- Ca5Pt2 in #15, r2SCAN-optimized geometry with lattice parameters b < c < a: HSE06 + Boltzmann transport with a constant mean free path (remark: the same calculation in r2SCAN missed its lab check) directional mean of the ordinary Hall coefficient for ωcτ ≪ 1 at 295 K (RH < 0 for electrons) -4.75 ×10⁻¹⁰ m³/C
- NH* + * → H* + N* on Ni/Si-terminated NiSi(111), with * a surface site: RPBE//rev-vdW-DF2 activation barrier relative to the adsorbed reactant 1.48 eV
- AlN (wurtzite), Mg content 8.33% and Ti content 8.33% of cation sites, (0001) film, 0% biaxial strain, one Al40Mg4Ti4N48 SQS: r2SCAN+rVV10 (remark: this method missed its lab check) electronic dielectric constant in the basal plane 4.58, high-frequency dielectric constant parallel to the c axis 4.90
- H-covered Si(001)-2×1, reaction AsH3(g) + H* → AsH2* + H2(g) (exchange with a surface group; the two bonds swap partners) at a surface Ge atom next to Si, 2.36 nm² cell: rev-vdW-DF2//r2SCAN+rVV10 (remark: not checked against measurements) precursor-state adsorption energy before reaction (negative = bound) -0.18 eV, overall reaction energy, from separated reactants to separated products -0.54 eV, pre-desorption reaction energy, from separated reactants to adsorbed products -0.58 eV, desorption energy of the gas-phase product 0.04 eV
- Si(100)-(2×1), with one F on each dimer atom, Cl atom (bonded to Si of the surface) of reacted ZrCl4 (split into Cl3FZr (with F from the slab, on F) and Cl (on Si)), coverage 0.85 per nm²: r2SCAN ΔSCF on r2SCAN+rVV10 geometries (remark: not checked against measurements; other products may be lower) Cl 2p3/2 binding energy shift relative to Cl bonded to Zr in gas-phase ZrCl4 -0.91 eV, initial-state component of the Cl 2p3/2 binding energy shift with respect to Cl bound to Zr in gaseous ZrCl4 0.74 eV, Cl 2p3/2 final-state shift (screening part only) vs. Zr-bonded Cl in ZrCl4(g) -1.65 eV
- amorphous InGaZnO4 (cooled at 270 K/ps), O atom (bonded to 3 Ga; to 1 In and 3 Ga without the defect; 2.44 Å from the defect) at an O vacancy (charge +2; the missing O was bonded to 1 In and 2 Ga; nearest metals Ga at 2.1 Å, In at 2.2 Å, Ga at 2.4 Å, Zn at 3.0 Å and Ga at 3.0 Å): LAK on r2SCAN geometries (remark: such values missed their lab check; a learned potential made the glass; includes a lasting rearrangement of the glass) electric quadrupole coupling constant C_Q of the O-17 nucleus 3.41 MHz
- amorphous InGaZnO_x (In/Ga/Zn molar ratio 1/2/1), In atom (bonded to 5 O at 2.06 to 2.26 Å), pristine, quenched model 2: LAK on r2SCAN geometries (remark: such values missed their lab check, which had only other elements; a learned potential made the glass) C_Q(¹¹⁵In) -217 MHz
- the reaction SiH3I* → SiH3* + I* on Si-terminated C49-TiSi2(021) (axes a < c < b): harmonic transition-state theory on rev-vdW-DF2 (remark: this method missed its lab check on barriers; it probably has a faster way to split; the saddle is mainly another motion than the bond's breaking; further bonds break past the saddle) decadic logarithm of the forward rate coefficient in s⁻¹ at 200 °C 12.4, decadic logarithm of the forward rate coefficient in s⁻¹ at 300 °C 12.3, decadic logarithm of the forward rate coefficient in s⁻¹ at 400 °C 12.3, log10(k_rev/s⁻¹) at 300 °C, per site at unit coverages -1.2, log10 of the reactive sticking coefficient at 300 °C -0.9
- α-alumina, selenium atom occupying an oxygen lattice site (SeO), M_tot = 0 μ_B at q = +6, M_tot = 1 μ_B at q = +5: HISS (remark: it has rearranged away from the named sites; an unsure charge correction; one vibration describes it poorly; such barriers missed their lab check, and real ones can be far lower) classical activation energy for hole capture at charge +5, from the CC diagram 0.29 eV, non-radiative hole-capture barrier by Marcus theory, starting from charge state +5 0.30 eV
- reaction Ni(Me-amd)2(g) + 2 SiH3N(CH3)2(g) → NiSi2(s) + 2 CH3NC(CH3)NCH2(g) + 2 CH3NCH2(g) + 5 H2(g), Me-amd: N,N'-dimethylacetamidinate: ωB97M(2) with measured sublimation enthalpies and rev-vdW-DF2's formation energy of the solid (remark: the same calculation in ωB97M-V missed its lab check) 298 K reaction enthalpy 3.71 eV
- P–O bond cleavage in PO(OH)2-OPO(OH)2 (a cluster model of phosphosilicate glass) by HF in aqueous solution, 3 extra explicit H2O, [etchant] = 1 M, associative pathway: ωB97M-V/C-PCM//B3LYP-D4 (remark: this method missed its lab check) Gibbs free energy of the reactant complex relative to the separated reactants at 25 °C -4.7 kJ/mol, G_rel of the P–F bond-forming, H-transfer transition state TS1 (25 °C, zero at separated reactants) 73.7 kJ/mol, ΔG(INT1, adduct) at 25 °C relative to separated reactants 44.5 kJ/mol, Gibbs free energy of the second intermediate (adduct) relative to the separated reactants at 25 °C 13.6 kJ/mol, ΔG(TS3, P–O cleavage + H transfer) vs. separated reactants at 25 °C 15.7 kJ/mol, product-complex free energy at 25 °C, referenced to the free reactants -38.0 kJ/mol
- the gas-phase dissociative ionization e⁻ + IrF2Cl2 → IrF2Cl⁺ + Cl + 2 e⁻: r2SCAN-D4//ωB97X-D3(BJ) (remark: not checked against measurements; a ground state's spin is unsure) Eth (thermochemical, 0 K) 13.09 eV